Computed values

At the r²SCAN level, layered hexagonal (held flat) AlN with Sc on 8.33% of the cation sites (clamped to the wurtzite phase's (0001) plane at 0% biaxial strain, one quasi-random Al44Sc4N48 cell) (remark: not checked against measurements) shows a ΔE relative to the wurtzite film of 385.3 meV per formula unit.
At the r²SCAN level, layered hexagonal Al₀.₆₇Sc₀.₃₃N alloyed with Y (8.33% of the cation sublattice), flat layers imposed (Al₂₈Sc₁₆Y₄N₄₈ SQS supercell, one configuration, coherent with wurtzite (0001) at +2% biaxial strain) (remark: not checked against measurements) shows a ΔE relative to the wurtzite film of 128.3 meV per formula unit.
According to DFT-LDA, layered hexagonal Al₀.₇₅Sc₀.₂₅N alloyed with Ga (16.7% of the cation sublattice), flat layers imposed (Al₂₈Sc₁₂Ga₈N₄₈ SQS supercell, one configuration, coherent with wurtzite (0001) at -1% biaxial strain) (remark: not checked against measurements) has a ΔE relative to the wurtzite film of 369.6 meV per formula unit.
At the r2SCAN+rVV10 level, layered hexagonal Al₀.₆₇Sc₀.₃₃N alloyed with Ga (16.7% of the cation sublattice), flat layers imposed (Al₂₄Sc₁₆Ga₈N₄₈ SQS supercell, one configuration, coherent with wurtzite (0001) at -3% biaxial strain) (remark: not checked against measurements) shows a ΔE relative to the wurtzite film of 494.5 meV per formula unit.
According to r²SCAN, layered hexagonal (held flat) GaN with Gd on 8.33% of the cation sites (clamped to the wurtzite phase's (0001) plane at +2% biaxial strain, one quasi-random Ga44Gd4N48 cell) (remark: not checked against measurements) has a ΔE relative to the wurtzite film of 423.1 meV per formula unit.
According to GGA-PBEsol, layered hexagonal Al₀.₇₅Sc₀.₂₅N alloyed with B (8.33% of the cation sublattice), flat layers imposed (Al₃₂Sc₁₂B₄N₄₈ SQS supercell, one configuration, coherent with wurtzite (0001) at +1% biaxial strain) (remark: not checked against measurements) has a ΔE relative to the wurtzite film of 138.8 meV per formula unit.
According to GGA-PBEsol, layered hexagonal AlN co-doped with 8.33 cat% Zn and 8.33 cat% Si, held flat (Al₄₀Zn₄Si₄N₄₈ SQS supercell, one configuration, coherent with wurtzite (0001) at 0% biaxial strain) (remark: not checked against measurements) has a ΔE relative to the wurtzite film of 415.5 meV per formula unit.
At the HSE06 on r2SCAN+rVV10 geometries level, layered hexagonal AlN alloyed with Lu (8.33% of the cation sublattice), flat layers imposed (Al₄₄Lu₄N₄₈ SQS supercell, one configuration, coherent with wurtzite (0001) at 0% biaxial strain) (remark: not checked against measurements) shows a ΔE relative to the wurtzite film of 403.1 meV per formula unit.
At the DFT-LDA level, layered hexagonal (held flat) AlN with Gd on 8.33% of the cation sites (clamped to the wurtzite phase's (0001) plane at +2% biaxial strain, one quasi-random Al44Gd4N48 cell) (remark: not checked against measurements) shows a ΔE relative to the wurtzite film of 252.9 meV per formula unit.
At the DFT-LDA level, layered hexagonal (held flat) GaN with Sc on 25% of the cation sites (clamped to the wurtzite phase's (0001) plane at +2% biaxial strain, one quasi-random Ga36Sc12N48 cell) (remark: not checked against measurements) shows a ΔE relative to the wurtzite film of 270.0 meV per formula unit.
According to HSE06 on r2SCAN+rVV10 geometries, layered hexagonal AlN alloyed with Sc (25% of the cation sublattice), flat layers imposed (Al₃₆Sc₁₂N₄₈ SQS supercell, one configuration, coherent with wurtzite (0001) at 0% biaxial strain) (remark: not checked against measurements) has a ΔE relative to the wurtzite film of 280.0 meV per formula unit.
According to DFT-LDA, layered hexagonal AlN alloyed with Gd (16.7% of the cation sublattice), flat layers imposed (Al₄₀Gd₈N₄₈ SQS supercell, one configuration, coherent with wurtzite (0001) at +3% biaxial strain) (remark: not checked against measurements) has a ΔE relative to the wurtzite film of 218.9 meV per formula unit.
At the HSE06 on r2SCAN+rVV10 geometries level, layered hexagonal (held flat) AlN with La on 16.7% of the cation sites (clamped to the wurtzite phase's (0001) plane at +3% biaxial strain, one quasi-random Al40La8N48 cell) (remark: not checked against measurements) shows a ΔE relative to the wurtzite film of 295.4 meV per formula unit.
According to GGA-PBEsol, layered hexagonal GaN alloyed with Sc (41.7% of the cation sublattice), flat layers imposed (Ga₂₈Sc₂₀N₄₈ SQS supercell, one configuration, coherent with wurtzite (0001) at -3% biaxial strain) (remark: not checked against measurements) has a ΔE relative to the wurtzite film of 441.4 meV per formula unit.
At the r²SCAN level, layered hexagonal AlN alloyed with B (16.7% of the cation sublattice), flat layers imposed (Al₄₀B₈N₄₈ SQS supercell, one configuration, coherent with wurtzite (0001) at +2% biaxial strain) (remark: not checked against measurements) shows a ΔE relative to the wurtzite film of 283.3 meV per formula unit.
According to r²SCAN, layered hexagonal ZnO alloyed with Mg (16.7% of the cation sublattice), flat layers imposed (Zn₄₀Mg₈O₄₈ SQS supercell, one configuration, coherent with wurtzite (0001) at +3% biaxial strain) (remark: not checked against measurements) has a ΔE relative to the wurtzite film of 89.5 meV per formula unit.
According to GGA-PBEsol, layered hexagonal (held flat) Al0.67Sc0.33N with Ga on 8.33% of the cation sites (clamped to the wurtzite phase's (0001) plane at +3% biaxial strain, one quasi-random Al28Sc16Ga4N48 cell) (remark: not checked against measurements) has a ΔE relative to the wurtzite film of 53.3 meV per formula unit.
At the r²SCAN level, layered hexagonal ZnO alloyed with Mg (50% of the cation sublattice), flat layers imposed (Zn₂₄Mg₂₄O₄₈ SQS supercell, one configuration, coherent with wurtzite (0001) at +2% biaxial strain) (remark: not checked against measurements) shows a ΔE relative to the wurtzite film of 74.8 meV per formula unit.
At the r²SCAN level, layered hexagonal (held flat) AlN with Gd on 33.3% of the cation sites (clamped to the wurtzite phase's (0001) plane at +1% biaxial strain, one quasi-random Al32Gd16N48 cell) (remark: not checked against measurements) shows a ΔE relative to the wurtzite film of 324.4 meV per formula unit.
At the DFT-LDA level, layered hexagonal AlN co-doped with 8.33 cat% Mg and 8.33 cat% Ti, held flat (Al₄₀Mg₄Ti₄N₄₈ SQS supercell, one configuration, coherent with wurtzite (0001) at 0% biaxial strain) (remark: not checked against measurements) shows a ΔE relative to the wurtzite film of 283.9 meV per formula unit.
At the GGA-PBEsol level, layered hexagonal GaN alloyed with B (8.33% of the cation sublattice), flat layers imposed (Ga₄₄B₄N₄₈ SQS supercell, one configuration, coherent with wurtzite (0001) at -2% biaxial strain) (remark: not checked against measurements) shows a ΔE relative to the wurtzite film of 530.8 meV per formula unit.
At the GGA-PBEsol level, layered hexagonal GaN alloyed with Sc (33.3% of the cation sublattice), flat layers imposed (Ga₃₂Sc₁₆N₄₈ SQS supercell, one configuration, coherent with wurtzite (0001) at +1% biaxial strain) (remark: not checked against measurements) shows a ΔE relative to the wurtzite film of 247.2 meV per formula unit.
At the r2SCAN+rVV10 level, layered hexagonal (held flat) AlN with Sc on 41.7% of the cation sites (clamped to the wurtzite phase's (0001) plane at +3% biaxial strain, one quasi-random Al28Sc20N48 cell) (remark: not checked against measurements) shows a ΔE relative to the wurtzite film of 29.6 meV per formula unit.
According to DFT-LDA, layered hexagonal AlN alloyed with In (8.33% of the cation sublattice), flat layers imposed (Al₄₄In₄N₄₈ SQS supercell, one configuration, coherent with wurtzite (0001) at 0% biaxial strain) (remark: not checked against measurements) has a ΔE relative to the wurtzite film of 449.1 meV per formula unit.
At the HSE06 on r2SCAN+rVV10 geometries level, layered hexagonal (held flat) GaN with Y on 8.33% of the cation sites (clamped to the wurtzite phase's (0001) plane at -3% biaxial strain, one quasi-random Ga44Y4N48 cell) (remark: not checked against measurements) shows a ΔE relative to the wurtzite film of 596.5 meV per formula unit.
At the GGA-PBEsol level, layered hexagonal Al₀.₆₇Sc₀.₃₃N alloyed with La (16.7% of the cation sublattice), flat layers imposed (Al₂₄Sc₁₆La₈N₄₈ SQS supercell, one configuration, coherent with wurtzite (0001) at +1% biaxial strain) (remark: not checked against measurements) shows a ΔE relative to the wurtzite film of 177.1 meV per formula unit.
According to GGA-PBEsol, layered hexagonal Al₀.₇₅Sc₀.₂₅N alloyed with Ga (8.33% of the cation sublattice), flat layers imposed (Al₃₂Sc₁₂Ga₄N₄₈ SQS supercell, one configuration, coherent with wurtzite (0001) at -2% biaxial strain) (remark: not checked against measurements) has a ΔE relative to the wurtzite film of 420.0 meV per formula unit.
At the HSE06 on r2SCAN+rVV10 geometries level, layered hexagonal (held flat) AlN with Ca on 8.33% of the cation sites and Si on 8.33% of the cation sites (clamped to the wurtzite phase's (0001) plane at +1% biaxial strain, one quasi-random Al40Ca4Si4N48 cell) (remark: not checked against measurements) shows a ΔE relative to the wurtzite film of 389.3 meV per formula unit.
At the GGA-PBEsol level, layered hexagonal (held flat) AlN with B on 8.33% of the cation sites (clamped to the wurtzite phase's (0001) plane at +1% biaxial strain, one quasi-random Al44B4N48 cell) (remark: not checked against measurements) shows a ΔE relative to the wurtzite film of 315.7 meV per formula unit.
At the DFT-LDA level, layered hexagonal Al₀.₆₇Sc₀.₃₃N alloyed with B (8.33% of the cation sublattice), flat layers imposed (Al₂₈Sc₁₆B₄N₄₈ SQS supercell, one configuration, coherent with wurtzite (0001) at +1% biaxial strain) (remark: not checked against measurements) shows a ΔE relative to the wurtzite film of 126.1 meV per formula unit.
According to GGA-PBEsol, layered hexagonal GaN alloyed with Gd (16.7% of the cation sublattice), flat layers imposed (Ga₄₀Gd₈N₄₈ SQS supercell, one configuration, coherent with wurtzite (0001) at 0% biaxial strain) (remark: not checked against measurements) has a ΔE relative to the wurtzite film of 432.3 meV per formula unit.
According to DFT-LDA, layered hexagonal AlN alloyed with Sc (27.1% of the cation sublattice), flat layers imposed (Al₃₅Sc₁₃N₄₈ SQS supercell, one configuration, coherent with wurtzite (0001) at -1% biaxial strain) (remark: not checked against measurements) has a ΔE relative to the wurtzite film of 301.5 meV per formula unit.